DFT results

Calculations on gas-phase ligand exchange between AlCl3 and SiH(CH3)3 to form AlHCl2 and SiCl(CH3)3 with transition-state theory with Eckart tunneling on PW6B95-D3(BJ)//ωB97X-D3(BJ) (remark: not checked against measurements) yield a log₁₀ of the second-order rate constant (cm³ molecule⁻¹ s⁻¹) in the infinite-pressure limit at 100 °C of -19.4, a log₁₀ of the second-order rate constant (cm³ molecule⁻¹ s⁻¹) in the infinite-pressure limit at 200 °C of -18.4, a log₁₀ of the second-order rate constant (cm³ molecule⁻¹ s⁻¹) in the infinite-pressure limit at 300 °C of -17.7 and a log₁₀ of the second-order rate constant (cm³ molecule⁻¹ s⁻¹) in the infinite-pressure limit at 400 °C of -17.1.
Calculations on MoCp(CO)(NO) adsorbed on Mo(321) with rev-vdW-DF2 (remark: this method missed its lab check; some starts fell apart, so it may be short-lived) yield a ΔE$_f$ (vs. Mo(s), CH$_4$(g), H$_2$O(g), NH$_3$(g), H$_2$(g)) of 4.71 eV.
Calculations on a two-atom system of uncharged Al and Hf in free space (lowest-lying electronic state obtained) with scalar-relativistic r2SCAN yield an E$_{HOMO}$ at R = 0.25 Å of -4.77 eV, an E$_{HOMO}$ at R = 0.3 Å of -4.33 eV, an E$_{HOMO}$ at R = 0.35 Å of -4.47 eV, an E$_{HOMO}$ at R = 0.4 Å of -4.61 eV, an E$_{HOMO}$ at R = 0.45 Å of -4.61 eV and an E$_{HOMO}$ at R = 0.5 Å of -4.36 eV.
With r2SCAN+rVV10, we obtain for polar Pca2₁ orthorhombic Hf$_{0.5}$Zr$_{0.5}$O$_2$ ((111) thin film, in-plane biaxial strain +1%, one Hf$_{16}$Zr$_{16}$O$_{64}$ quasirandom supercell, homogeneous ferroelectric switching along the polar/spacer layer-exchange path) (remark: this method missed its lab check; another path to the same state is lower; real films switch at far lower fields) a forward intrinsic coercive field (maximum-slope estimate from the switching path) of 15.5 MV/cm and an intrinsic E$_c$ from the steepest slope of the path (backward) of 15.4 MV/cm.
With harmonic transition-state theory on rev-vdW-DF2, we obtain for the elementary step *CH$_3$CH$_2$CH$_3$ → *CH$_3$CHCH$_3$ + *H on tetragonal-phase MoSi$_2$(110) with mixed Mo/Si termination (remark: this method missed its lab check on barriers) a 200 °C forward rate constant, log10(k/s⁻¹) of 2.7, a 300 °C forward rate constant, log10(k/s⁻¹) of 4.3, a 400 °C forward rate constant, log10(k/s⁻¹) of 5.5, a 300 °C reverse rate constant per site at unit coverages, log10(k/s⁻¹) of 7.8 and a reactive sticking coefficient at 300 °C (log10) of -6.9.
With r2SCAN with HSE06 band edges, we obtain for a $\mathrm{Sb_{Al}}$ center in ordered In$_{0.125}$Al$_{0.875}$N (Cm) (ordered compound, not a random alloy, Wyckoff site 2a, 4 × N at d$_{avg}$ = 1.91 Å) a ZPL energy for hole capture by the +1 charge state of 2.67 eV, a reorganization energy for hole capture by the q = +1 defect of 1.01 eV, an average vibrational quantum for hole capture by a center of charge +1 of 70 meV, a lower limit on the Huang–Rhys factor for hole capture by a center of charge +1 of 14.3, a classical barrier ΔE$_b$ for non-radiative hole capture in the +1 charge state of 0.69 eV and a PL FWHM (300 K, hole capture, initial charge +1) of 0.67 eV.
Calculations on dissociative electron attachment to gas-phase GeOBr yielding GeBr⁻ + O with B2GP-PLYP-D3(BJ)//ωB97X-D3(BJ) (remark: not checked against measurements) yield a 0 K thermochemical threshold energy of 2.61 eV.
Calculations on O_i in amorphous InGaZnO$_4$ (charge 0, as a peroxide ion, with O bonded to Zn at 1.94 Å, In at 2.19 Å, and O bonded to In at 2.16 Å, In at 2.20 Å, In at 2.30 Å) with r2SCAN (remark: a learned potential made the glass) yield an internuclear separation of the bonded O–O pair of 1.500 angstrom, a highest harmonic wavenumber of the defect with the host atoms frozen of 874 cm⁻¹ and an average Bader effective charge of the O in question of -0.71 e.
With PBE0-D3(BJ), we obtain for the gas-phase reaction Al(NEtMe)3 + H2O → Al(NEtMe)2(OH) + HNEtMe (remark: not checked against measurements; the saddle lies below the separated products; the reactants first form a complex; the barrier from the reactants' complex may be much higher) an enthalpy of activation, ΔH‡, at T = 298 K for a single step, with separated reactants as the zero of enthalpy of -61.4 kJ/mol and an Eyring activation entropy of one step at 298 K and 1 bar, with separated reactants as reference of -172 J/(mol K).
With DLPNO-CCSD(T)/CBS//B3LYP-D4 plus ωB97M-V/SMD solvation, we obtain for Si-O hydrolysis of Si(NH$_2$)(OH)$_2$-OSiH$_3$ (SiON cluster model) by H2O(l) (associative reaction in pure water with 3 more waters included explicitly) (remark: this method missed its lab check; probably overstates the barrier, as another protonated group would leave first) an overall free-energy barrier ΔG‡ (25 °C, largest climb from the reactants or any earlier minimum) of 76.3 kJ/mol and a log10 of the pseudo-first-order Eyring rate constant per bond in s⁻¹ at 25 °C in pure water of -0.6.
With HSE06 on r2SCAN+rVV10 geometries, we obtain for monoclinic (P21/c) ZrO2 (clamped to the polar phase's (101) plane at +1% biaxial strain, in its own lowest orientation) (remark: not checked against measurements) a calculated E$_g$ of 5.55 eV.
Calculations on the reaction C3H7O* → C3H6O + H* at a full inhibitor layer of isopropanol (bound by iPrOH → C3H7O* + ½ H2; 3.8 per nm²) on bare Ru(0001) (1.57 nm² cell) with transition-state theory on rev-vdW-DF2//r2SCAN+rVV10 (remark: r2SCAN+rVV10 missed its lab check on layers' densities and losses; a higher saddle may lie on the way; the loss may only thin the layer) yield a log₁₀ of the net reaction rate per surface site (s⁻¹) at 150 °C, side reactions ignored of 4.6, a log₁₀ of the net reaction rate per surface site (s⁻¹) at 250 °C, side reactions ignored of 6.3, a log₁₀ of the net reaction rate per surface site (s⁻¹) at 350 °C, side reactions ignored of 7.4 and a log₁₀ of the net reaction rate per surface site (s⁻¹) at 450 °C, side reactions ignored of 8.2.